r²SCAN+rVV10 gives orthorhombic CdS₂ in No. 58 a shear modulus of elasticity of 22 GPa and a Young's modulus E of 60 GPa.
r²SCAN predicts that rhombohedral Zr₃Sb₂N₂ in No. 166 has a shear modulus of elasticity of 24 GPa and a Young's modulus E of 62 GPa.
r²SCAN+rVV10 predicts that trigonal AgTa₃S₆ in No. 150 has a shear modulus of elasticity of 26 GPa and a Young's modulus E of 69 GPa.
r²SCAN gives monoclinic Be₂GaSi₂N₅ in No. 4 a shear modulus of elasticity of 165 GPa and a Young's modulus E of 398 GPa.
r²SCAN gives monoclinic Na₂GaAlO₄ in No. 10 a shear modulus of elasticity of 94 GPa and a Young's modulus E of 232 GPa.
r²SCAN predicts that Cs6W2O9 in Fm-3m has a shear modulus of elasticity of 7 GPa and a Young's modulus E of 19 GPa.
r²SCAN+rVV10 predicts that Zr2AlN in P63/mmc has a shear modulus of elasticity of 106 GPa and a Young's modulus E of 258 GPa.
r²SCAN predicts that cubic Sc₄Si₃ in No. 220 has a shear modulus of elasticity of 57 GPa and a Young's modulus E of 140 GPa.
r²SCAN+rVV10 predicts that tetragonal Sr₂InO₃Cl in No. 113 has a shear modulus of elasticity of 39 GPa and a Young's modulus E of 102 GPa.
r²SCAN predicts that tetragonal Na₃SrNb₄O₁₂ in No. 105 has a shear modulus of elasticity of 95 GPa and a Young's modulus E of 232 GPa.
r²SCAN+rVV10 predicts that CsKAl6O4N4 in C222 has a shear modulus of elasticity of 63 GPa and a Young's modulus E of 163 GPa.
r²SCAN+rVV10 predicts that trigonal Pr₁₂In₅As₉ in No. 157 has a shear modulus of elasticity of 38 GPa and a Young's modulus E of 97 GPa.